Simulation summary

We ran r²SCAN on an YAgO2(10-10) slab in #194 and found that its E_surf is 0.84 J m⁻².

When Cu2MgSiSe3S in Cm is calculated with r²SCAN, the V/N is 21.0 Å³ per atom.

When Na2Pb3S4 in C2/m is calculated with HSE06+D3, the theoretical band gap is 1.93 eV.

When thorium nitride iodide in #129 is calculated with r2SCAN+rVV10, the theoretical band gap is 3.04 eV.

We ran r²SCAN on a Ta2CoSi2(31-1) slab in #12 and found that its E_surf is 2.27 J m⁻².

We ran r²SCAN on Sc3Al2B2 in Cmmm and found that its compression modulus is 110 GPa.

We ran r²SCAN on a neutral missing iron atom in FePd7 in #139 and found that its change in net magnetic moment per vacancy is -3.21 μ_B.

When ZnGa3ON3 in #31 is calculated with HSE06, the theoretical band gap is 2.78 eV.